* gaseous SiMe3(hfac)⁻, doublet, anion of: (hexafluoroacetylacetonato)trimethylsilane: ωB97X-D3(BJ) maximum Hirshfeld α − β electron population of any one Me ligand 0.01, Hirshfeld spin population on the hfac ligand 0.98